Calculated properties

Cu_5 cluster on α-cristobalite SiO2(101) with 4.9 Si-CH3 groups per nm², lowest-energy geometry found, no chemical reaction with the support; GGA-PBEsol (remark: the same calculation in r2SCAN+rVV10 missed its lab check); island binding energy per atom with respect to well-separated adatoms (> 0 if bound): 1.75 eV; energy required to detach a single atom from the cluster onto the bare surface as an isolated adatom: 2.07 eV; excess energy per atom relative to the bulk metal: 1.98 eV; binding energy per atom relative to free atoms (positive = bound): 2.10 eV; fragmentation energy into adsorbed clusters of 3 and 2 atoms: 2.07 eV
3-atom Sn cluster on TiN(111) capped by 1 ML NH occupying the N sites of the following layer, lowest-energy geometry found, no chemical reaction with the support; r²SCAN+rVV10 (remark: this method missed its lab check; an idealized termination); island binding energy per atom with respect to well-separated adatoms (> 0 if bound): -0.22 eV; energy required to detach a single atom from the cluster onto the bare surface as an isolated adatom: -0.10 eV; binding energy per atom relative to free atoms (positive = bound): 2.25 eV
adsorbed Ir cluster of size n = 2 on Si(111) whose top Si atoms each carry one H, minimum-energy geometry found, adsorbate–surface reaction allowed; r²SCAN+rVV10 (remark: this method missed its lab check; it reacts with the surface, and a lower structure may well be missing); island binding energy per atom with respect to well-separated adatoms (> 0 if bound): 0.68 eV; excess energy per atom relative to the bulk metal: 1.71 eV; binding energy per atom relative to free atoms (positive = bound): 5.86 eV
2-atom indium nucleus on the surface of monolayer WSe2, lowest-energy geometry found, no chemical reaction with the support; rev-vdW-DF2 (remark: the same calculation in r2SCAN+rVV10 missed its lab check); island binding energy per atom with respect to well-separated adatoms (> 0 if bound): 0.24 eV; energy required to detach a single atom from the cluster onto the bare surface as an isolated adatom: 0.48 eV; binding energy per atom relative to free atoms (positive = bound): 1.18 eV
Pt cluster with 3 atoms on a free-standing MoS2 single layer containing V_S at one in 16 top S sites, lowest-energy geometry found, no chemical reaction with the support; GGA-PBEsol (remark: the same calculation in r2SCAN+rVV10 missed its lab check; each separated part has a vacancy of its own); island binding energy per atom with respect to well-separated adatoms (> 0 if bound): -1.03 eV; energy required to detach a single atom from the cluster onto the bare surface as an isolated adatom: -0.76 eV
a 6-atom In cluster on Ru(0001), with a full layer of H in fcc hollows, lowest form found, unreacted with the surface; GGA-PBEsol (remark: the same calculation in r2SCAN+rVV10 missed its lab check; a larger cell may hold a lower, longer shape); island binding energy per atom with respect to well-separated adatoms (> 0 if bound): 0.07 eV; energy required to detach a single atom from the cluster onto the bare surface as an isolated adatom: -0.09 eV; binding energy per atom relative to free atoms (positive = bound): 2.63 eV; fragmentation energy into adsorbed clusters of 4 and 2 atoms: 0.02 eV; fragmentation energy into adsorbed clusters of 3 and 3 atoms: -0.05 eV
Rh cluster of 4 atoms on the hydroxylated α-Al2O3(0001) surface, with 15.3 bridging OH per nm², lowest-energy geometry found, no chemical reaction with the support; r²SCAN+rVV10 (remark: this method missed its lab check); island binding energy per atom with respect to well-separated adatoms (> 0 if bound): 1.79 eV; energy required to detach a single atom from the cluster onto the bare surface as an isolated adatom: 2.83 eV; excess energy per atom relative to the bulk metal: 2.89 eV; binding energy per atom relative to free atoms (positive = bound): 2.90 eV; fragmentation energy into adsorbed clusters of 2 and 2 atoms: 3.54 eV
Au5 cluster on W(110), lowest-energy geometry found, no chemical reaction with the support; RPBE (remark: the same calculation in r2SCAN+rVV10 missed its lab check); island binding energy per atom with respect to well-separated adatoms (> 0 if bound): -0.07 eV; excess energy per atom relative to the bulk metal: -0.66 eV; binding energy per atom relative to free atoms (positive = bound): 3.12 eV; fragmentation energy into adsorbed clusters of 3 and 2 atoms: -0.12 eV